Task: estimate the r²SCAN+D4 result for a (010) slab of AgBi₂O₃F (space group #11) (5.3 Å slab).
Answer: ionization energy 5.25 eV

Q: What does r²SCAN+D3(BJ) give for the (110) surface of RbPS3 (space group Immm) (10.7 Å film)?
A: The ionization energy is 5.36 eV.

Q: What does OFR2 give for a (112̄0) slab of MgZn₂O₃ (space group #164) (7.5 Å slab)?
A: The ionization energy is 4.75 eV.

Task: estimate the LDA result for the (010) surface of Pb3CdSeTe3 (space group Cm) (6.6 Å film).
Answer: ionization energy 4.85 eV

Task: estimate the GGA-PBEsol result for a (100) slab of Ag₂HgGeTe₄ (space group #121) (6.3 Å slab).
Answer: ionization energy 5.14 eV

Task: estimate the PBEsol+U result for a (010) slab of SrCuCo₂F₈ (space group #65) (10.8 Å slab).
Answer: ionization energy 5.96 eV

Q: What does r²SCAN give for a (110) slab of In₆HgTe₄ (space group #2) (8.1 Å slab)?
A: The ionization energy is 4.71 eV.

Q: What does r²SCAN give for neutral V_Zr in a sheet of ordered Hf₀.₅Zr₀.₅S₂ (24 atoms per supercell)?
A: The ionization energy is 6.63 eV.